CH$_{3}$OH(ads) → CH$_{3}$O(ads) + H(ads) on Mo(321) at a (CH$_{3}$)$_{3}$CN precoverage of 3.0 nm⁻², 1.67 nm² cell by rev-vdW-DF2 (remark: the layer has a lower arrangement that the search missed; the search may have missed a lower arrangement of the layer) => transition-state O–H bond length for the bond being broken 1.31 Å, abs(ν$_{imag}$) at the TS, rigid slab 1338 cm^-1, total net Bader charge of the adsorbed species in the TS geometry -0.46 e, ZPE(TS) − ZPE(reactant state) -0.22 eV
dissociation of adsorbed CH$_{3}$OH into adsorbed CH$_{3}$O and H on O-precovered Ru(0001) (5.9 O atoms per nm²), 1.02 nm² cell by rev-vdW-DF2 => transition-state O–H bond length for the bond being broken 1.47 Å, abs(ν$_{imag}$) at the TS, rigid slab 1133 cm^-1, total net Bader charge of the adsorbed species in the TS geometry -0.28 e, ZPE(TS) − ZPE(reactant state) -0.24 eV